First-principles data

compound, space group, functional, offset of the lowest direct bandgap above the fundamental bandgap in one-shot GW before excitonic corrections [eV]
AlN (aluminium nitride), Pm3̄n, G₀W₀@r2SCAN, 0.00